Computed values

| formula | system | method | result |
|---|---|---|---|
| substitutional Pd at a lattice site 0.7 Å below the stepped Rh(211) surface | - | rev-vdW-DF2 | height of Pd above the clean surface's top atoms -0.59 Å; displacement of Pd from the lattice site 0.13 Å; distance from Pd to the nearest Rh 2.67 Å; Bader charge of Pd -0.10 e; largest displacement of a host atom 0.04 Å |
| Pd in place of one Ni atom 5.0 Å below the Ni/Si-terminated NiSi(010) surface | axes b < a < c | rev-vdW-DF2 | height of Pd above the clean surface's top atoms -4.94 Å; displacement of Pd from the lattice site 0.05 Å; distance from Pd to the nearest Si 2.37 Å; distance from Pd to the nearest Ni 2.68 Å; Bader charge of Pd -0.89 e; largest displacement of a host atom 0.14 Å |
| Pd_Ru defect 0.3 Å below the Ru(10-11) surface | - | rev-vdW-DF2 | height of Pd above the clean surface's top atoms -0.15 Å; displacement of Pd from the lattice site 0.15 Å; distance from Pd to the nearest Ru 2.66 Å; Bader charge of Pd -0.28 e; largest displacement of a host atom 0.05 Å |
| single Pd-for-Ta substitution 1.3 Å under the terminating Al plane of Al3Ta(110) | - | rev-vdW-DF2 | height of Pd above the clean surface's top atoms -1.41 Å; displacement of Pd from the lattice site 0.15 Å; distance from Pd to the nearest Al 2.52 Å; Bader charge of Pd -1.62 e; largest displacement of a host atom 0.16 Å |